Calculated properties

## In5N2PAs2 (R3m)
PET-OMAD-S (machine-learned potential) results
wavenumber of the lowest-lying optical phonon at the Brillouin zone centre (negative if imaginary): 30.94 1/cm

## Pt₃Zn₂ (R3̄m)
SevenNet-l3i5 (machine-learned potential) results
wavenumber of the lowest-lying optical phonon at the Brillouin zone centre (negative if imaginary): 44.31 1/cm

## Sn₂SSe₃ (P1̄)
PET-OMat-S+D3(BJ) (machine-learned potential) results
wavenumber of the lowest-lying optical phonon at the Brillouin zone centre (negative if imaginary): 71.27 1/cm

## Pd₅Ni₂ (I4/mmm)
MEAM (force field) results
wavenumber of the lowest-lying optical phonon at the Brillouin zone centre (negative if imaginary): 63.65 1/cm

## Nb₄W₅Mo (P4/mmm)
SevenNet-l3i5 (machine-learned potential) results
wavenumber of the lowest-lying optical phonon at the Brillouin zone centre (negative if imaginary): 41.32 1/cm

## Y₃Pt₂Si₃ (Cmcm)
MACE-MPA-0 (machine-learned potential) results
wavenumber of the lowest-lying optical phonon at the Brillouin zone centre (negative if imaginary): 48.04 1/cm

## CoCu₄ (R3̄m)
PET-OMat-S (machine-learned potential) results
wavenumber of the lowest-lying optical phonon at the Brillouin zone centre (negative if imaginary): 68.00 1/cm

## SrAgCrTe₃ (P2₁/m)
PBEsol results
wavenumber of the lowest-lying optical phonon at the Brillouin zone centre (negative if imaginary): 30.10 1/cm

## Sr₂Ag₆Sn (P3̄m1)
PBEsol results
wavenumber of the lowest-lying optical phonon at the Brillouin zone centre (negative if imaginary): 59.00 1/cm

## Sr₃In₂As₄ (C2/m)
SevenNet-l3i5 (machine-learned potential) results
wavenumber of the lowest-lying optical phonon at the Brillouin zone centre (negative if imaginary): 51.87 1/cm

## Al₂CS (I4̄2d)
PET-OMat-S+D3(BJ) (machine-learned potential) results
wavenumber of the lowest-lying optical phonon at the Brillouin zone centre (negative if imaginary): 183.7 1/cm

## Sc5Rh6Ga (Immm)
PBEsol results
wavenumber of the lowest-lying optical phonon at the Brillouin zone centre (negative if imaginary): 116.1 1/cm

## CaRuSn (P4/nmm)
PET-OMAD-S (machine-learned potential) results
wavenumber of the lowest-lying optical phonon at the Brillouin zone centre (negative if imaginary): 94.10 1/cm

## Li₂HfBr₆ (P3̄1m)
SevenNet-0+D3(BJ) (machine-learned potential) results
wavenumber of the lowest-lying optical phonon at the Brillouin zone centre (negative if imaginary): 57.85 1/cm

## Nb₃Ru₄Al (P4/mmm)
PBEsol results
wavenumber of the lowest-lying optical phonon at the Brillouin zone centre (negative if imaginary): 65.81 1/cm

## IrPtSi (F4̄3m)
PBEsol results
wavenumber of the lowest-lying optical phonon at the Brillouin zone centre (negative if imaginary): 187.4 1/cm